DFT results

Ca3MnNb3N8 (R-3m) by DFT (r2SCAN) → minimum Mn–N interatomic distance 2.07 angstrom, minimum Nb–N interatomic distance 2.12 angstrom, minimum Ca–N interatomic distance 2.39 angstrom
PtGaO4 (I41md) by DFT (r2SCAN) → imaginary part of the dielectric constant due to interband transitions at 0.5 eV 31, imaginary part of the dielectric constant due to interband transitions at 0.75 eV 13, imaginary part of the dielectric constant due to interband transitions at 1 eV 5.6, imaginary part of the dielectric constant due to interband transitions at 1.25 eV 8.7, imaginary part of the dielectric constant due to interband transitions at 1.5 eV 4.8, imaginary part of the dielectric constant due to interband transitions at 2 eV 1.8
YAu3Al7 (R-3c) by DFT (r2SCAN) → elastic stiffness C11 184 GPa, elastic stiffness C12 74.6 GPa, elastic stiffness C13 66.0 GPa, elastic stiffness C33 244 GPa, elastic stiffness C44 83.3 GPa, elastic stiffness C14 -2.0 GPa
RuSeS (Pmn21) by r2SCAN shifted to the HSE06 gap → refractive index along the a axis at 589 nm 4.27, index of refraction along b at a wavelength of 589 nm 5.04, refractive index along the c axis at 589 nm 4.45